DFT results

Crystal; Space group; Method; Remark; Result
InGaAl4Te6; Cm; rMGGAC; doubtful; conduction-band effective mass 0.46 m0
SrGa3Al; I4mm, tetragonal; GGA-PBEsol; -; compression modulus 57 GPa
LiNbCoAl; F-43m, cubic; HSE06 hybrid DFT; -; computed E_gap 0.95 eV
Mg4ZnS3Se2; R3m; HSEsol; -; conduction-band effective mass 0.21 m0